LAK predicts that monoclinic MoAsP (Cm) (remark: doubtful: it includes the strain energy of another functional's geometry) has a ΔH_mix relative to MoP2 (C2/m) and MoAs2 (C2/m) of 25.09 meV per atom.